Computed values

| Compound | Case | Theory | Remark | Result |
|---|---|---|---|---|
| the reaction COOH* → COH* + O* on Ru(10-15) | - | r²SCAN+rVV10//rev-vdW-DF2 | the same calculation in rev-vdW-DF2 missed its lab check | intrinsic activation energy of the surface step, from the adsorbed reactant 1.00 eV |
| P21/c Hf₀.₅Zr₀.₅O₂ with 6.25% of the cations replaced by Ce | clamped to the polar phase's (001) plane at -1% biaxial strain, in its own lowest orientation, one quasi-random Hf15Zr15Ce2O64 cell | r²SCAN+rVV10 | not checked against measurements | shortest pseudocubic lattice parameter 5.016 angstrom; intermediate pseudo-cubic cell parameter 5.218 angstrom; length of the longest pseudocubic cell edge 5.325 angstrom |
| the gas-phase reaction ZrEt(NMe2)3 → ZrH(NMe2)3 + C2H4 | - | CCSD(T)//PBE0-D3(BJ) | not checked against measurements | H_TS − H_reactants at 298 K, single step 135.8 kJ/mol |
| amorphous InGaO_x (In/Ga = 1/1) | O atom (bonded to 2 In and 1 Ga; 2.81 Å from the defect) at interstitial H (charge -1; as H on metal; nearest metals Ga at 1.6 Å, In at 1.8 Å, Ga at 3.3 Å, In at 3.3 Å and In at 3.5 Å) | LAK on r²SCAN geometries | such values missed their lab check; a learned potential made the glass; usually not the lowest form at this charge; includes a lasting rearrangement of the glass | oxygen-17 quadrupolar coupling C_Q 4.10 MHz |
| amorphous In-Ga-Zn-O (In:Ga:Zn = 2:1:3) | Zn atom (bonded to 6 O at 1.98 to 2.38 Å), defect-free, quenched sample 2 | LAK on r²SCAN geometries | such values missed their lab check; a learned potential made the glass | zinc-67 quadrupolar coupling C_Q 19.5 MHz |
| Si(100)-(2×1), with one Cl on each dimer atom, then modified (Cl replaced by F: 5.1 per nm²) | recoil ejection of F from the surface, kick along the outward normal to the F atom, which has 1 F-Si bond to the surface and lies 0.42 Å below the highest atom, 1.18 nm² cell at 0 K, one trajectory after a recoil of 6.879 eV | r²SCAN molecular dynamics | - | F rise (t = 6.75 fs) 0.53 angstrom; F rise (t = 14.92 fs) 1.06 angstrom; F rise (t = 25.41 fs) 1.58 angstrom; F rise (t = 36.51 fs) 2.02 angstrom; F rise (t = 52.93 fs) 2.53 angstrom |
| PbTiO₃ perovskite | (001) film at 0% biaxial strain, space group Amm2, pseudocubic axes a ≤ b | DFT-LDA | the same calculation in r2SCAN+rVV10 missed its lab check; the cell is polar, so this may be a frozen ferroelectric's response; r2SCAN+rVV10 missed a lab check of how strain shifts anatase's soft mode | soft-mode frequency along the a axis 39 cm-1; soft-mode frequency (E ∥ b) 39 cm-1; frequency of the c-polarised soft phonon 31 cm-1; proportion of the ionic dielectric response along a arising from the soft phonon 0.90; relative weight of the soft mode in the phonon part of the permittivity (E ∥ b) 0.90; ratio of the soft-mode dielectric strength to the ionic permittivity along c 0.97 |
| ligand-exchange pathway from ZrCl₄ + AlH₃ to ZrHCl₃ + AlH₂Cl in the gas phase | - | collision-limit rate theory on PW6B95-D3(BJ)//ωB97X-D3(BJ) | not checked against measurements; no saddle was found, and the real rate may be far lower | upper bound on log10 k_HPL at 100 °C (k in cm³/molecule/s) -13.3; upper bound on log10 k_HPL at 200 °C (k in cm³/molecule/s) -12.1; upper bound on log10 k_HPL at 300 °C (k in cm³/molecule/s) -11.3; upper bound on log10 k_HPL at 400 °C (k in cm³/molecule/s) -10.8 |